clean Co(0001), surface Co atom (bonded to 9 Co, and to Br of the adsorbate; level with the adsorbate-free surface's top heavy atom; one of 8 alike) beside reacted SiBr4 (split into BrSi (on Co) and 3 × Br (on Co)), coverage 1.19 per nm²
functional: r2SCAN ΔSCF on r2SCAN+rVV10 geometries
remark: its lab check passed, but had no case like this; other products may be lower; about the mean of a spin-split line
Co 2p3/2 binding energy shift relative to the substrate peak: -0.15 eV
initial-state Co 2p3/2 chemical shift referenced to the substrate signal: -0.15 eV
final-state contribution to the Co 2p3/2 core-level shift relative to the substrate peak: 0.00 eV